| formula | symmetry | theory | calculated VBM–CBM gap [eV] |
|---|---|---|---|
| scandium germanide Sc5Ge2 | #15 | r²SCAN | 0.0 |
| MgZrRuSn intermetallic | #216 | HSE06 | 1.3 |